* H⁻ formation from gaseous CHF₂Br by electron-induced ion-pair dissociation, leaving CF₂Br⁺: r2SCAN-D4//ωB97X-D3(BJ) (remark: not checked against measurements) thermochemical threshold energy at 0 K 11.77 eV
* the reaction AlH(CH3)Cl* → AlHCl* + CH3* on Al/Ir-terminated IrAl(110): rev-vdW-DF2 (remark: this method puts whole depositions too far uphill; a bond is so stretched that an adsorbate may be little more than its pieces) reaction energy (each species adsorbed separately) 0.08 eV
* clean (111) surface of copper, adsorbed atomic I, coverage 1.14 × 10¹⁴ cm⁻²: r2SCAN on r2SCAN+rVV10 geometries work function with the adsorbate 4.74 eV
* gas-phase reaction e + BF(OH)₂ → B(OH)₂ + F⁺ + 2e: r2SCAN-D4//ωB97X-D3(BJ) (remark: not checked against measurements) thermochemical threshold energy at 0 K 24.57 eV
* a-InGaZnO₄ obtained at a quenching rate of 3 K ps⁻¹, O atom (neighbours Ga at 1.94 Å (which has 5 O), Zn at 2.01 Å (4 O), In at 2.06 Å (4 O); 2.79 Å from the defect) at an O vacancy (charge 0; the missing O was bonded to 1 Ga and 2 Zn; nearest metals Ga at 1.4 Å, Zn at 1.8 Å, Zn at 1.9 Å, Ga at 2.9 Å and Ga at 3.0 Å): LAK ΔSCF on r2SCAN geometries (remark: not checked against measurements; a learned potential made the glass) core-level O 1s binding-energy shift (relative to its element's mean in the defect-free film) -0.81 eV
* gas-phase SiH₄ activation by Mo(CO)₅ through oxidative addition to yield MoH(SiH₃)(CO)₅: transition-state theory with Eckart tunneling on ωB97M-V//ωB97X-D3(BJ) (remark: this method missed its lab check on rates; a far lower saddle may exist; may be far slower at low pressure) log10 of the rate constant in cm³ molecule⁻¹ s⁻¹ (100 °C, high-pressure limit) -15.7, log10 of the rate constant in cm³ molecule⁻¹ s⁻¹ (200 °C, high-pressure limit) -15.1, log10 of the rate constant in cm³ molecule⁻¹ s⁻¹ (300 °C, high-pressure limit) -14.6, log10 of the rate constant in cm³ molecule⁻¹ s⁻¹ (400 °C, high-pressure limit) -14.2
* gaseous GeI3, name: triiodogermyl radical: ωB97X-D3(BJ) zero-point energy 0.061 eV
* the reaction Al(CH3)2(Cp)* → Al(CH3)(Cp)* + CH3* on Al/Ni-terminated NiAl(110): r2SCAN+rVV10//rev-vdW-DF2 (remark: this method puts whole depositions too far uphill) reaction energy (each species adsorbed separately) 0.30 eV
* ScF₃(100) (5-fold-coordinated site), reaction Sc* + 3 F* + 3 HCl(g) → Sc vacancy + ScCl3(g) + 3 HF(g) at a top Sc atom (originally bonded to 5 F), 1.62 nm² surface cell: HSE06-D3(BJ)//r2SCAN+rVV10 (remark: r2SCAN+rVV10 missed its lab check on which materials etch; the vacancy's form may be peculiar to r2SCAN+rVV10) overall reaction energy per atom removed 6.06 eV
* amorphous form of Ga₂O₃, O atom (bonded to 4 Ga; 3.39 Å from the defect) at interstitial H (charge +1; as a hydroxyl; nearest metals Ga at 2.5 Å, Ga at 2.7 Å, Ga at 2.8 Å, Ga at 2.8 Å and Ga at 2.8 Å): LAK on r2SCAN geometries (remark: such values missed their lab check; a learned potential made the glass) quadrupole coupling C_Q of ¹⁷O 2.71 MHz
* the aqueous cleavage of the Si-N bond of SiF3-N(SiH3)2 (a cluster model of silicon nitride) by NH2O⁻, 3 further explicit waters, etchant at 1 mol/L, associative path: ωB97M-V/SMD//B3LYP-D4 (remark: this method missed its lab check) Gibbs energy of the fourth transition state relative to the separated reactants (Si-O forms, 25 °C) -48.3 kJ/mol, Gibbs energy of the fourth intermediate relative to the separated reactants (adduct, 25 °C) -65.3 kJ/mol, Gibbs energy of the fifth transition state relative to the separated reactants (H transfer, 25 °C) -52.2 kJ/mol, Gibbs energy of the fifth intermediate relative to the separated reactants (adduct, 25 °C) -71.2 kJ/mol, Gibbs energy of the product complex relative to the separated reactants (25 °C) -97.0 kJ/mol
* EtCOOH adsorbed on bare Cu2O(111), associative (non-dissociative) adsorption at 0.81 nm⁻²: r2SCAN+rVV10 shortest bond from adsorbate O to surface Cu 1.85 Å, shortest hydrogen bond (O-H···O, from the adsorbate's H to the acceptor) 1.47 Å, largest change in O-H bond length on adsorption 0.076 Å, largest change in C-O bond length on adsorption -0.062 Å
* β-Si3N4 (P63/m), B on Si's site next to Ti on Si's site, charge -1, Cs symmetry, local vibrational mode: the 2nd highest of 3, in a phonon gap: r2SCAN (remark: its lab check passed, but had no case like this) isotope shift of the harmonic wavenumber (¹⁰B in place of ¹¹B at the defect's B) 8.4 cm-1
* Si₃₀B₈O₇₂ glass (a borosilicate with cation ratio B:Si = 4:15), reaction B-O + H2O → B-OH + H-O of one molecule with one B-O bond, lowest-lying among such bonds considered: r2SCAN on r2SCAN+rVV10 geometries (remark: the same calculation in r2SCAN+rVV10 missed its lab check on reaction energies; the glass is a bond-switching model) reaction energy (from the free gas and the empty glass, negative if favourable) -0.71 eV
* dissociative ionization of gas-phase GaFBr₂ by electron impact to give GaBr₂⁺ + F + 2e⁻: PBE0-D3(BJ)//ωB97X-D3(BJ) (remark: not checked against measurements) thermochemical threshold energy at 0 K 12.79 eV
* AlH(CH3)I adsorbed on Al-terminated Al3Ta(110): detailed balance with unit sticking on r2SCAN+rVV10//rev-vdW-DF2 (remark: the same calculation in rev-vdW-DF2 missed its lab check on binding energies) log10 of the desorption rate constant in s⁻¹ (200 °C) -6.2, log10 of the desorption rate constant in s⁻¹ (300 °C) -2.1, log10 of the desorption rate constant in s⁻¹ (400 °C) 0.8
* monoclinic HfO2 (P21/c), interstitial B, charge +2, spin 1/2, about C1 symmetry, nucleus: O with 1 B at 1.44 Å and 3 Hf at 2.15 to 2.26 Å, 1.44 Å from the atom with the most spin: DD-PBE0 on HSE06 geometries (remark: this charge is never the stable one) isotropic ¹⁷O hyperfine coupling a -33.7 MHz, axial ¹⁷O hyperfine coupling b (A∥ = a + 2b) -10.8 MHz, quadrupole coupling eQVzz/h of ¹⁷O -2.93 MHz, net spin on the atom (in its Voronoi cell) 0.066 electrons
* bixbyite In2O3 (Ia-3), S on O's site, charge +1, spin 1/2, about C1 symmetry, nucleus: O with 4 In at 2.13 to 2.26 Å, 3.12 Å from the atom with the most spin: r2SCAN on HSE06 geometries (remark: this charge is never the stable one) quadrupole coupling eQVzz/h of ¹⁷O -1.94 MHz, net spin on the atom (in its Voronoi cell) 0.051 electrons
* tetragonal (P42/nmc) Hf0.5Zr0.5O2 with Gd on 12.5% of the cation sites and compensating vacancies on 3.12% of the O sites, clamped to the polar phase's (001) plane at 0% biaxial strain, in its own lowest orientation, one quasi-random Hf14Zr14Gd4O62 cell: LDA (remark: not checked against measurements; the tetragonal cell is distorted, and is tetragonal only on average; 4f levels left out) computed band gap (counting any defect levels) 3.8 eV
* initially bare Ge(100), with buckled dimers (p(2×2)), after adsorbing 4.7 HBr per nm², removal of one surface atom as GeHBr(g), 1.28 nm² cell: HSE06//r2SCAN+rVV10 (remark: not checked against measurements; a rebuilt layer, which a real surface needn't reach; an upper bound) removal energy (at the easiest site found, with any ligands taken from the surface) 2.78 eV
* the gas-phase dissociation AsH2(NEt2) → AsH2 + NEt2: CCSD(T)//ωB97X-D3(BJ) (remark: not checked against measurements) bond dissociation energy at 0 K 2.24 eV
* isolated I⁰–Au⁰ atom pair, lowest electronic state found, unrestricted calculation: scalar-relativistic r2SCAN (remark: spin-contaminated, so the true ground state's may differ) net number of unpaired spins (0.7 Å apart) 0.00, net number of unpaired spins (0.9 Å apart) 0.00
* p(2×1)-O/Mo(110) (0.5 ML, threefold hollow), Cl atom (bonded to 3 Mo of the surface) of reacted SiCl4 (split into Cl3Si (on O) and Cl (on Mo)), coverage 0.89 × 10¹⁴ cm⁻²: RPBE ΔSCF on r2SCAN+rVV10 geometries (remark: its lab check passed, but had no case like this; other products may be lower) core-level Cl 2p3/2 binding energy (from the Fermi level, calibrated to one measured line) 199.13 eV
* Ru (ruthenium) (P6₃/mmc, no. 194), embedded four-layer slab with cubic stacking on (0001), both interfaces combined: r2SCAN (remark: not checked against measurements) fault energy 1347 mJ/m², fault energy before relaxation 1500 mJ/m²